Simulation summary

rhombohedral AlMg3Ba2 [R-3m, rhombohedral] by DFT (PBEsol) -> resistivity times mean free path, ρλ (in the basal plane) 21.32 10⁻¹⁶ Ω m², resistivity times mean free path, ρλ (along c) 15.29 10⁻¹⁶ Ω m², Poisson's ratio (Hill average) 0.250, longitudinal speed of sound in a polycrystal 3.803 km/s, transverse speed of sound in a polycrystal 2.195 km/s, elastic Debye temperature 233.0 K
tetragonal AuY4La [P4/mmm, tetragonal] by DFT (PBEsol) -> resistivity times mean free path, ρλ (in the basal plane) 12.96 10⁻¹⁶ Ω m², resistivity times mean free path, ρλ (along c) 16.67 10⁻¹⁶ Ω m², Poisson's ratio (Hill average) 0.283, longitudinal speed of sound in a polycrystal 3.422 km/s, transverse speed of sound in a polycrystal 1.883 km/s, elastic Debye temperature 204.0 K
ScCd2 [P6/mmm] by AM05 -> resistivity times mean free path, ρλ (in the basal plane) 13.83 10⁻¹⁶ Ω m², resistivity times mean free path, ρλ (along c) 6.818 10⁻¹⁶ Ω m²
rhombohedral Sc2SbTe [R-3m, rhombohedral], lattice parameters set to Sc2SbSe values by SOGGA -> resistivity times mean free path, ρλ (in the basal plane) 14.26 10⁻¹⁶ Ω m², resistivity times mean free path, ρλ (along c) 14.98 10⁻¹⁶ Ω m²
tetragonal V2NbZrGe2 [P4mm, tetragonal] by DFT (PBEsol) -> resistivity times mean free path, ρλ (in the basal plane) 13.81 10⁻¹⁶ Ω m², resistivity times mean free path, ρλ (along c) 24.00 10⁻¹⁶ Ω m², Poisson's ratio (Hill average) 0.333
rhombohedral WV3Ta2 [R-3m, rhombohedral] by DFT (PBEsol) -> resistivity times mean free path, ρλ (in the basal plane) 23.40 10⁻¹⁶ Ω m², resistivity times mean free path, ρλ (along c) 19.52 10⁻¹⁶ Ω m², Poisson's ratio (Hill average) 0.331, longitudinal speed of sound in a polycrystal 5.250 km/s, transverse speed of sound in a polycrystal 2.637 km/s, elastic Debye temperature 355.3 K
rhombohedral ScLuSe2 [R3m, rhombohedral] by DFT (PBEsol) -> resistivity times mean free path, ρλ (in the basal plane) 35.72 10⁻¹⁶ Ω m², resistivity times mean free path, ρλ (along c) 47.60 10⁻¹⁶ Ω m², Poisson's ratio (Hill average) 0.262, longitudinal speed of sound in a polycrystal 4.574 km/s, transverse speed of sound in a polycrystal 2.598 km/s, elastic Debye temperature 313.4 K
Ca2LaSc [P4mm] by DFT (PBEsol) -> resistivity times mean free path, ρλ (in the basal plane) 35.12 10⁻¹⁶ Ω m², resistivity times mean free path, ρλ (along c) 40.66 10⁻¹⁶ Ω m², Poisson's ratio (Hill average) 0.268, longitudinal speed of sound in a polycrystal 3.697 km/s, transverse speed of sound in a polycrystal 2.082 km/s, elastic Debye temperature 212.3 K
tetragonal ZnZrSc2N [P4/mmm, tetragonal] by DFT (PBEsol) -> resistivity times mean free path, ρλ (in the basal plane) 25.28 10⁻¹⁶ Ω m², resistivity times mean free path, ρλ (along c) 14.62 10⁻¹⁶ Ω m², Poisson's ratio (Hill average) 0.205, longitudinal speed of sound in a polycrystal 6.968 km/s, transverse speed of sound in a polycrystal 4.246 km/s, elastic Debye temperature 547.7 K
δ-SnAu [P63/mmc, hexagonal] by DFT (PBEsol) -> resistivity times mean free path, ρλ (in the basal plane) 10.43 10⁻¹⁶ Ω m², resistivity times mean free path, ρλ (along c) 12.01 10⁻¹⁶ Ω m²
tetragonal PdB [I4/mmm, tetragonal] by DFT (PBEsol) -> resistivity times mean free path, ρλ (in the basal plane) 18.23 10⁻¹⁶ Ω m², resistivity times mean free path, ρλ (along c) 45.81 10⁻¹⁶ Ω m²
CsN2 [I4/mmm], on the lattice of CsO2 by WC -> resistivity times mean free path, ρλ (in the basal plane) 19.82 10⁻¹⁶ Ω m², resistivity times mean free path, ρλ (along c) 11.31 10⁻¹⁶ Ω m²
MgZrRuAg [P4mm], on the lattice of MgZrRuRh by r2SCAN meta-GGA -> resistivity times mean free path, ρλ (in the basal plane) 15.56 10⁻¹⁶ Ω m², resistivity times mean free path, ρλ (along c) 10.07 10⁻¹⁶ Ω m²
rhombohedral Ti2SiN [R3m, rhombohedral] by r2SCAN meta-GGA -> resistivity times mean free path, ρλ (in the basal plane) 10.07 10⁻¹⁶ Ω m², resistivity times mean free path, ρλ (along c) 79.84 10⁻¹⁶ Ω m²
tetragonal GaCaBa [P4/nmm, tetragonal] by DFT (PBEsol) -> resistivity times mean free path, ρλ (in the basal plane) 15.69 10⁻¹⁶ Ω m², resistivity times mean free path, ρλ (along c) 42.67 10⁻¹⁶ Ω m², Poisson's ratio (Hill average) 0.266, longitudinal speed of sound in a polycrystal 3.066 km/s, transverse speed of sound in a polycrystal 1.730 km/s, elastic Debye temperature 177.1 K
molybdenum, biaxial ε∥ = -0.8%, (111) plane by OFR2 -> resistivity times mean free path, ρλ (in the basal plane) 5.927 10⁻¹⁶ Ω m², resistivity times mean free path, ρλ (along c) 5.961 10⁻¹⁶ Ω m², energy relative to the unstrained cell 3.086 meV/atom, mean in-plane stress, positive in tension -3.628 GPa
ScLa2Zn3 [P4/mmm] by DFT (PBEsol) -> resistivity times mean free path, ρλ (in the basal plane) 10.78 10⁻¹⁶ Ω m², resistivity times mean free path, ρλ (along c) 19.57 10⁻¹⁶ Ω m², Poisson's ratio (Hill average) 0.308, longitudinal speed of sound in a polycrystal 3.843 km/s, transverse speed of sound in a polycrystal 2.022 km/s, elastic Debye temperature 238.8 K
NbPtCu [P-6m2] by optB88-vdW -> resistivity times mean free path, ρλ (in the basal plane) 8.624 10⁻¹⁶ Ω m², resistivity times mean free path, ρλ (along c) 6.387 10⁻¹⁶ Ω m²
tetragonal Cu3Nb [P4/mmm, tetragonal] by r2SCAN meta-GGA -> resistivity times mean free path, ρλ (in the basal plane) 6.921 10⁻¹⁶ Ω m², resistivity times mean free path, ρλ (along c) 17.22 10⁻¹⁶ Ω m²
tetragonal AgYLaSc [P4mm, tetragonal] by DFT (PBEsol) -> resistivity times mean free path, ρλ (in the basal plane) 10.11 10⁻¹⁶ Ω m², resistivity times mean free path, ρλ (along c) 17.52 10⁻¹⁶ Ω m², Poisson's ratio (Hill average) 0.270, longitudinal speed of sound in a polycrystal 3.617 km/s, transverse speed of sound in a polycrystal 2.030 km/s, elastic Debye temperature 227.9 K
tetragonal ZnAu2Y3 [P4/mmm, tetragonal] by DFT (PBEsol) -> resistivity times mean free path, ρλ (in the basal plane) 13.31 10⁻¹⁶ Ω m², resistivity times mean free path, ρλ (along c) 16.09 10⁻¹⁶ Ω m², Poisson's ratio (Hill average) 0.313, longitudinal speed of sound in a polycrystal 3.817 km/s, transverse speed of sound in a polycrystal 1.990 km/s, elastic Debye temperature 236.1 K
rhombohedral CuY2Te [R3m, rhombohedral], lattice parameters set to Y2PdTe values by DFT (PBEsol) -> resistivity times mean free path, ρλ (in the basal plane) 18.00 10⁻¹⁶ Ω m², resistivity times mean free path, ρλ (along c) 17.09 10⁻¹⁶ Ω m²
Sc3Zn2Cd [P4/mmm] by DFT (PBEsol) -> resistivity times mean free path, ρλ (in the basal plane) 12.47 10⁻¹⁶ Ω m², resistivity times mean free path, ρλ (along c) 13.65 10⁻¹⁶ Ω m², Poisson's ratio (Hill average) 0.266, longitudinal speed of sound in a polycrystal 5.045 km/s, transverse speed of sound in a polycrystal 2.850 km/s, elastic Debye temperature 353.6 K
tetragonal Ru4Ti [I4/m, tetragonal] by DFT (PBEsol) -> resistivity times mean free path, ρλ (in the basal plane) 7.100 10⁻¹⁶ Ω m², resistivity times mean free path, ρλ (along c) 5.492 10⁻¹⁶ Ω m², Poisson's ratio (Hill average) 0.309, longitudinal speed of sound in a polycrystal 6.352 km/s, transverse speed of sound in a polycrystal 3.340 km/s, elastic Debye temperature 463.6 K
tetragonal PdTi2Zr [P4/mmm, tetragonal] by r2SCAN meta-GGA -> resistivity times mean free path, ρλ (in the basal plane) 10.05 10⁻¹⁶ Ω m², resistivity times mean free path, ρλ (along c) 16.82 10⁻¹⁶ Ω m²
MoPtNi2 [I-4m2] by r2SCAN meta-GGA -> resistivity times mean free path, ρλ (in the basal plane) 7.824 10⁻¹⁶ Ω m², resistivity times mean free path, ρλ (along c) 22.57 10⁻¹⁶ Ω m²
tetragonal Al2Ag2Sr [I4/mmm, tetragonal] by DFT (PBEsol) -> resistivity times mean free path, ρλ (in the basal plane) 12.56 10⁻¹⁶ Ω m², resistivity times mean free path, ρλ (along c) 10.91 10⁻¹⁶ Ω m², Poisson's ratio (Hill average) 0.382, longitudinal speed of sound in a polycrystal 3.941 km/s, transverse speed of sound in a polycrystal 1.721 km/s, elastic Debye temperature 207.4 K
tetragonal Mo3TaNb2 [P4mm, tetragonal] by DFT (PBEsol) -> resistivity times mean free path, ρλ (in the basal plane) 6.900 10⁻¹⁶ Ω m², resistivity times mean free path, ρλ (along c) 9.997 10⁻¹⁶ Ω m², Poisson's ratio (Hill average) 0.329, longitudinal speed of sound in a polycrystal 5.659 km/s, transverse speed of sound in a polycrystal 2.860 km/s, elastic Debye temperature 376.3 K
tetragonal ZnSrBa2 [P4/mmm, tetragonal] by r2SCAN meta-GGA -> resistivity times mean free path, ρλ (in the basal plane) 20.49 10⁻¹⁶ Ω m², resistivity times mean free path, ρλ (along c) 21.16 10⁻¹⁶ Ω m²
rhombohedral HfScN2 [R-3m, rhombohedral] by SG4 -> resistivity times mean free path, ρλ (in the basal plane) 10.39 10⁻¹⁶ Ω m², resistivity times mean free path, ρλ (along c) 9.977 10⁻¹⁶ Ω m²
VTaC2 [R-3m], on the lattice of HfTaC2 by DFT (PBEsol) -> resistivity times mean free path, ρλ (in the basal plane) 9.057 10⁻¹⁶ Ω m², resistivity times mean free path, ρλ (along c) 14.48 10⁻¹⁶ Ω m²
tetragonal CuTiZr [P4/mmm, tetragonal] by DFT (PBEsol) -> resistivity times mean free path, ρλ (in the basal plane) 15.16 10⁻¹⁶ Ω m², resistivity times mean free path, ρλ (along c) 28.53 10⁻¹⁶ Ω m², Poisson's ratio (Hill average) 0.319, longitudinal speed of sound in a polycrystal 5.388 km/s, transverse speed of sound in a polycrystal 2.776 km/s, elastic Debye temperature 361.7 K